DFT results

Formula, Space group, System, Functional, Remark, Result, measured
LaTiSiGe2, I-4m2, -, r2SCAN, -, formation energy -0.54 eV per atom, -
zinc-blende MgSe, F-43m, -, DD-r2SCANH, -, computed band gap 4.47 eV, "band gap = 4.05 eV (zinc blende, 300 K)"
HfTiN2O, I4mm, ε_biax = +1.6% in the (110) plane, HSE12, -, computed smallest direct gap 2.783 eV, -
In3AlSb2As2, R3m, ε_biax = -2.4% in the (0001) plane, PBEsol, without LO-TO splitting, highest zone-center phonon 340 cm⁻¹, -
Ti-Zr-Mo compound Ti2ZrMo2, R-3m, -, EAM (force field), -, lowest optical phonon at the zone centre (negative if imaginary) 141.7 cm⁻¹, -
Y-Ag-Ga compound Y2AgGa, Amm2, -, HSE06, without LO-TO splitting, highest zone-center phonon 181 cm⁻¹, -
Ca2BiI (calcium bismuth iodide), R-3m, -, PBEsol, -, computed smallest direct gap 1.083 eV, -
Zn7S4Se3, R3m, -, AM05, doubtful: it includes the strain energy of another functional's geometry, formation energy -0.71 eV per atom, -
TiV2Mn3, P4/mmm, on the lattice of TiNb2Mn3, r2SCAN, doubtful, density of states within about 0.2 eV of the Fermi level 0.717 states/eV per atom; spin polarisation near the Fermi level -14.50 %; largest spin moment on one atom 2.940 μB, -
Y3Te2Se, P-3m1, -, HSE06, -, lowest optical phonon at the zone centre (negative if imaginary) 86.94 cm⁻¹, -
TiAsH, F-43m, -, TM, -, formation energy 0.03 eV per atom, -
Sb4S3SeTe2, R3m, shear strain of +5.4% between the [11-20] and [1-100] directions, r2SCAN+D3(BJ), -, energy relative to the unstrained cell 6.154 meV/atom; shear stress 1.320 GPa, -
Cd2Si2P3As, C2, with the lattice vectors of Mg2Si2P3As, r2SCAN, -, mean distance to the nearest neighbour 2.327 Å; mean distance from the Cd site to its 4 nearest neighbours 2.577 Å, -
Zn-Ga-Al compound Zn2GaAl2, P-3m1, -, optB88-vdW, -, density of states within about 0.2 eV of the Fermi level 0.362 states/eV per atom, -
Ti2Ru3Al, P4/mmm, +1.2% biaxial strain in the (001) plane, r2SCAN+SOC, -, volume 14.3 Å³ per atom, -
ordered GaP0.8As0.2, R3m, -, LDA, -, hole mass (harmonic mean over directions) 0.189 m_e, -
InCrO2 (indium chromium oxide), R-3m, -, HLE17, doubtful, spin polarisation near the Fermi level 20.46 %, -
Ag3NbSe4 (silver niobium selenide), P-43m, -, PET-OMat-S (machine-learned potential), without LO-TO splitting, highest zone-center phonon 276 cm⁻¹, -
ZnCd3STe3, Cm, -, PBEsol, -, electron effective mass 0.07 electron masses, -
GaAlP2, R3m, -, mBEEF, -, energy relative to the P-4m2 structure -5.96 meV/atom, -
BeCd2O3 (beryllium cadmium oxide), Imm2, with the lattice vectors of BeMg2O3, HSE06, -, computed band gap 2.25 eV, -
CsKTeBr4I2, I-4m2, -, r2SCAN, doubtful: the cell and its end members may not have kept one structure, energy of mixing from Cs2TeBr4I2 and K2TeBr4I2 in the I4/mmm structure 2.731 meV/atom, -
MgHfF6 (magnesium hafnium fluoride), Fm-3m, -, PBEsol, -, formation energy -3.76 eV per atom, -
MnFe2Al, Fm-3m, -, MS-B86bl, not the ground state, volume 11.1 Å³ per atom, -